perovskite-type SrTiO3 in which scandium replaces 1 of the titanium atoms and fluorine replaces 1 of the oxygen atoms in 8 formula units, single-domain Cm phase, lowest-energy configuration sampled, clamped at its stress-free lattice, 0 K, pseudocubic axes ordered a ≤ b ≤ c by DFT (LDA) (remark: the same calculation in r2SCAN+rVV10 missed its lab check; a very soft mode makes the permittivity uncertain along one axis; the cell is polar, so this may be a frozen ferroelectric's response; omits the quantum motion that keeps real SrTiO3 non-polar) → average static dielectric constant 290, static dielectric constant along a 169, static dielectric constant along b 351, zero-frequency relative permittivity for E ∥ c 351
clean RuAl(110), Si atom (bonded to N and 3 C) of intact adsorbed SiMe3(NMe2), 1.00 nm⁻² coverage by RPBE ΔSCF on r2SCAN+rVV10 geometries (remark: its lab check passed, but had no case like this; the hole is probably overscreened in this small cell) → binding energy Eb of the silicon 2p3/2 level with respect to the Fermi energy after calibration to one experimental line 101.11 eV
interstitial O2 in amorphous Ga-Zn-O (Ga:Zn = 5:1), at a site next to a void, relaxing in charge state 0 to triplet O2 with one O–Zn bond of 2.46 Å and the other O not bonded to any metal by HISS (remark: a learned potential made the glass; not checked against measurements, and a related check on crystals missed; one site in one model) → effective U of the defect 0.02 eV
HfCl4/a-SiO2 with 4.1 surface Si-CH3 groups per nm², coverage 0.69 per nm², reacted: split into HfCl3 (on O) and Cl (on Si), 1 Hf-Cl bond opened by rev-vdW-DF2//r2SCAN+rVV10 (remark: not checked against measurements; one small patch, and a learned potential made the glass; other products may be lower) → reactive adsorption energy from the gas (negative if exothermic) -1.32 eV
second transition state in the aqueous cleavage of the Si-O bond of Si(OH)3-OSi(OH)3 (a cluster model of SiO2) by HF with HCl, 3 further explicit waters, etchant at 1 mol/L, its parts already together, associative path; at this point: H transfer by ωB97M-V/SMD//B3LYP-D4 → WBI of the Si–O bond to the leaving group 0.45, intrinsic atomic orbital partial charge on the central silicon atom 1.93 e, intrinsic atomic orbital (IAO) charge of the departing oxygen -0.95 e
Ir(CH3NC(CH2)NCH3)(CO)2 adsorbed on Si-terminated IrSi(011) (axes b < a < c) by r2SCAN+rVV10//rev-vdW-DF2 (remark: the same calculation in rev-vdW-DF2 missed its lab check) → formation energy referenced to solid Ir and gas-phase CH4, NH3, H2O and H2 6.69 eV
antipolar Pbca phase of Hf0.5Zr0.5O2 with Zn substituted on 6.25% of the cation sites and 3.12% of the O sites vacant for charge compensation, zero external stress, random alloy modelled by one Hf15Zr15Zn2O62 SQS by HSE06 on r2SCAN+rVV10 geometries (remark: not checked against measurements) → computed band gap Eg (counting any defect levels) 5.28 eV
H-elimination step cyclo[CH2CH2CH2CH2CH]* → cyclo[CH2CH2CH2CHCH]* + H* on an Mo(321) slab by rev-vdW-DF2 → TS C···H distance (bond cleavage) 1.53 angstrom, ν‡ (magnitude of the imaginary frequency, fixed slab) 809 cm^-1, net adsorbate charge at the transition state from Bader analysis -0.60 e, ΔE_ZPE‡ for the forward reaction -0.12 eV
pentatitanium trisilicide [P63/mcm], O at an interstitial site (O_{i}), minimum-energy position, CN = 6 (O–Ti), via dissociation of H2O into dissolved O and free H2 by PBEsol on rescaled r2SCAN geometries (remark: not checked against measurements) → energy of solution ΔE_sol (ZPE not included) -3.06 eV, energy of solution corrected for zero-point vibrations using r2SCAN frequencies -3.30 eV
non-crystalline HfO2 with 6.7 surface OH groups per square nanometer, dimethylbis(methylcyclopentadienyl)hafnium adsorbed on a full inhibitor layer of (dimethylamino)trimethylsilane (bound by SiMe3(NMe2) + H* → SiC3H9* + C2H7N; 2.5 per nm²), less one molecule per cell,, 1.19 nm² periodic slab model by r2SCAN+rVV10 (remark: one patch of a glass that a learned potential made) → shortest adsorbate–surface H–O distance (H of the adsorbate, O of the surface) 2.31 angstrom, vertical distance of the precursor's Hf above the undisturbed layer's highest heavy atom -0.2 angstrom, net Bader charge of the adsorbed molecule -0.01 e
wurtzite gallium nitride, Sc on the Ga site paired with Mg on the Ga site (ScGa–MgGa), charge -1, Cs symmetry, local vibrational mode: the 2nd highest of 3, in a phonon gap by DFT-r2SCAN → vibration angle of the defect's Mg atom with respect to the c-axis 78 degrees
an isolated pair of neutral Ti and Ta atoms, lowest electronic state found, spin-unrestricted by scalar-relativistic r2SCAN → ⟨S²⟩ value at R = 0.3 Å 0.76, ⟨S²⟩ value at R = 0.35 Å 0.76, ⟨S²⟩ value at R = 0.4 Å 0.76, ⟨S²⟩ value at R = 0.45 Å 0.76, ⟨S²⟩ value at R = 0.5 Å 0.76, ⟨S²⟩ value at R = 0.6 Å 0.76
Al in place of N in the TiN(111)/Hf0.5Zr0.5O2 (orthorhombic)/TiN(111) heterostructure with a surplus of 5.6 O per nm², interface 1, first electrode layer from the oxide, 6 titanium neighbours, N = 6.3×10¹³ cm⁻² by DFT-PBEsol (remark: one site in one model; the defect moves or rebonds away from this site; not checked against measurements) → formation energy at the electrode's Fermi level (against fcc Al and N2 molecules) 6.58 eV
step Si3H8* + Br* → SiH3SiH2SiH2* + HBr* on Mo5Si3(110) with Si termination by harmonic transition-state theory on rev-vdW-DF2 (remark: this method missed its lab check on barriers; a bond is so stretched that an adsorbate may be little more than its pieces; only an estimate, as no saddle converged; a reactant or product has no intact minimum) → log10 of the reverse rate coefficient in s⁻¹ per surface site at 300 °C, for unit coverages of the reacting species 13.1
an O vacancy with 2 N in place of 2 O beside it near the interface of amorphous Al2O3 on amorphous InGaZn4O7, 0.2 Å into the amorphous Al2O3 from interface 1 by HISS (remark: one site in one model; a metastable level in HSE06; a nearby site is lower; a lower state of another sort isn't counted; includes a wider rearrangement of the stack; the same calculation in HSE06 missed its lab check) → thermodynamic transition level ε(+1/0) relative to the valence band maximum of amorphous InGaZn4O7 2.35 eV
the reaction 2 Ru(CO)4(g) + 3 SiH3N(CH3)2(g) → Ru2Si3(s) + 3 CH3NCH2(g) + 8 CO(g) + 6 H2(g) by optB88-vdW//rev-vdW-DF2 (remark: this method missed its lab check, putting depositions too far uphill) → ΔE_rxn (electronic) 5.20 eV, Gibbs free energy of reaction at 200 °C and 1 bar partial pressure of each gas -3.10 eV, Gibbs free energy of reaction at 300 °C and 1 bar partial pressure of each gas -4.61 eV, Gibbs free energy of reaction at 400 °C and 1 bar partial pressure of each gas -6.11 eV
ruthenium [P63/mmc], compression ∥ [10-10], all other σij = 0 by RPBE → true compressive stress at 0.8% compression 3.77 GPa, true compressive stress at 2% compression 9.79 GPa, true compressive stress at 4% compression 20.8 GPa, true compressive stress at 6% compression 32.7 GPa, true compressive stress at 8% compression 44.9 GPa, true compressive stress at 10% compression 55.5 GPa
osmium [P63/mmc], isolated [10-10] wire in vacuum, 0.95 nm in diameter,, periodic cell of 24 atoms, current parallel to the wire, at 300 K by RPBE on rescaled r2SCAN geometries (remark: not checked against measurements; functionals differ widely on its moments) → ballistic conductance 5.95 G₀, conductance per unit cross-section in the ballistic limit 0.638 ×10¹⁵ S/m², (G_bal/A)/(G_bal/A)_bulk 0.571, ratio of electrical conductivity to that of the bulk for a common constant relaxation time 0.191, ratio of majority-spin to total ballistic conductance 50 %
gas-phase reaction Rh(hfac)(chd) → Rh(chd) + hfac, chd: 1,3-cyclohexadiene, hfac: hexafluoroacetylacetonato by ωB97M(2)//PBE0-D3(BJ) (remark: not checked against measurements; a structure keeps a stray imaginary mode) → ΔH_diss(298 K) of the bond 508.1 kJ mol⁻¹
Si2N2O on Si(001), N atom (bonded to 1 H at 1.02 Å and 2 Si at 1.74 to 1.75 Å; 4.6 Å into the amorphous Si2N2O from the interface) in a stack by PBEsol ΔSCF on HSE06 geometries (remark: atoms' shifts narrowly missed their lab check; one small model of the interface) → nitrogen 1s binding energy minus its average over the interior of the amorphous Si2N2O layer 0.56 eV, ΔEB(N 1s, initial state) relative to the amorphous Si2N2O interior mean 0.26 eV, N 1s binding-energy shift due to final-state effects (reference: average line inside the amorphous Si2N2O film) 0.30 eV
free pair of neutral manganese and zirconium atoms, lowest-energy spin-unrestricted solution found by scalar-relativistic LDA (remark: unlike r2SCAN's) → number of unpaired electrons (nα − nβ) at r = 0.3 Å 1
the gas-phase reaction CoCl2(C2H4) → CoCl2 + C2H4 by a collision-limit estimate on CCSD(T)//PBE0-D3(BJ) (remark: not checked against measurements; a large T1 diagnostic) → log10 of an upper bound on the high-pressure rate constant in s⁻¹ at 200 °C 10.5, log10 of an upper bound on the high-pressure rate constant in s⁻¹ at 300 °C 11.4, log10 of an upper bound on the high-pressure rate constant in s⁻¹ at 400 °C 12.1
reaction cyclo[CH2CHCHCHCHCH]* → C6H6* + H* on N/Ti-terminated TiN(100) by optB88-vdW//rev-vdW-DF2 (remark: the same calculation in rev-vdW-DF2 missed its lab check) → forward barrier Ea,fwd, referenced to the adsorbed reactant 0.67 eV
amorphous InGaZnO4 (cooled at 270 K/ps), O atom (neighbours Ga at 1.80 Å (which has 4 O), Zn at 1.94 Å (4 O), Zn at 1.96 Å (4 O); 2.43 Å from the defect) at interstitial H (charge 0; as H on metal; nearest metals Zn at 1.8 Å, Ga at 2.3 Å, Zn at 2.4 Å, Ga at 2.5 Å and Ga at 3.3 Å) by LAK on r2SCAN geometries (remark: a learned potential made the glass; the structure isn't a minimum in HSE06; this form is never the stable one in HSE06) → ¹⁷O a_iso -36.6 MHz, oxygen-17 principal hyperfine parameter A of smallest magnitude -22.0 MHz, intermediate-magnitude principal value of the ¹⁷O hyperfine tensor -22.2 MHz, principal ¹⁷O HFCC (largest in magnitude) -65.6 MHz
single F-for-O substitution in an amorphous oxide with cation composition In:Ga:Zn = 2:1:3, at the oxygen site with four indium nearest neighbours at 2.15, 2.18, 2.22 and 2.28 Å prior to defect formation by HSE06 (relaxed in HSE06) (remark: a learned potential made the glass; not checked against measurements; one site in one model; includes a lasting rearrangement of the glass) → (+1/−1) defect level below the bottom of the conduction band -1.18 eV
Si(100)-(2×1) surface with every surface dimer terminated by one H per atom, etch step H(g) → H (on the site's own Si), with the surface's Ge-Si parted (the first reaction of H• near the Si-Si dimer bond of (*Ge)2(*SiH)SiH; Ge in place of two of the site's Si neighbours), in-plane supercell area: 1.18 nm2 by HSE06-D3(BJ)//r2SCAN+rVV10 (remark: not checked against measurements) → ΔE_rxn (separated reactants → product) -1.07 eV
SeBr → Se + Br (gas phase) by r2SCAN-D4//ωB97X-D3(BJ) (remark: not checked against measurements) → bond dissociation energy (BDE) at 0 K 2.50 eV
[Ni(C3H4N2)(OH)(H2O)4]+ in aqueous media, octahedral, triplet, ligand bound by 1 ring N, protonated at ring N; ligand, in any protonation state: pyrazole by ωB97M-V/SMD//B3LYP-D4 with no outer waters → Wiberg bond index between Ni and the ring N of the ligand 0.22, WBO(Ni–OH) 0.27, lowest Wiberg index between nickel and an aqua ligand 0.13, largest Wiberg index between nickel and any aqua ligand 0.14
single F-for-O substitution in an amorphous oxide with cation composition In:Ga:Zn = 1:3:6, O site whose first shell was Ga (1.87, 1.92 Å), Zn (2.02 Å) and In (2.42 Å), electron chemical potential at the CBM, atomic chemical potentials set by ½F2 and ½O2 by DFT-HSE06 (remark: a learned potential made the glass; not checked against measurements; one site in one model; may include the glass's own relaxation; the ion has left its site, so it's more like an interstitial near a neutral vacancy) → formation energy of the defect in the -1 charge state 0.63 eV
transition state of the gas-phase ligand exchange Pt(CH3)3Cp + AlH3 → PtH(CH3)2Cp + AlH2(CH3), singlet PES, step 1/2 by ωB97X-D3(BJ) → imaginary-mode wavenumber (magnitude) 328 cm^-1, internuclear distance R(Pt–Al) of the additional bond between the two reactant fragments 2.85 angstrom, bond order (Mayer) of the additional Pt···Al bonding interaction between the reactants 0.20, Hirshfeld charge of the first reactant fragment 0.23 e
wurtzite aluminum nitride, migration of the W interstitial, path: the lowest for long-range travel within one plane, charge +2 by DFT-r2SCAN (remark: the supercell may bias an open shell's anisotropy; not checked against measurements) → lowest eigenvalue of the saddle-point elastic dipole tensor relative to the orientation-averaged ground state (positive for lattice expansion) -0.3 eV, intermediate principal value of the saddle-point elastic dipole tensor relative to the orientation-averaged ground state (positive = expansive) 10.5 eV, ΔP_max, largest principal elastic dipole of the transition state after subtracting the orientation-averaged ground-state dipole (positive for dilatation of the crystal) 15.7 eV
reaction Ni(acac)2* → Ni(CH3C(O)CC(CH3)O)(acac)* + H* on Al/Ni-terminated NiAl(110) precovered with 21.9 Ni per nm², 1.64 nm² cell, acac: acetylacetonate by rev-vdW-DF2 (remark: this method missed its lab check on clean surfaces' barriers; the surface itself rearranges; the program warned about an electronic state) → ETS relative to the gas-phase reactant -1.83 eV